Calculated properties

Calculations on TaPd6Sb [P4/mmm] with DFT-r2SCAN (remark: without LO-TO splitting) yield a highest optical phonon frequency at Γ of 208 cm-1. With DFT-PBEsol, we obtain for TaNbS5 [P4/nmm] (remark: without LO-TO splitting) a highest optical phonon frequency at Γ of 496 cm-1. Calculations on nickel titanium silicide (Ni4TiSi3) [Cmm2, #35] with DFT-PBEsol (remark: without LO-TO splitting) yield a highest optical phonon frequency at Γ of 402 cm-1. With DFT-r2SCAN, we obtain for rhenium phosphide (Re3P) [I-4, #82] (remark: without LO-TO splitting) a highest optical phonon frequency at Γ of 448 cm-1.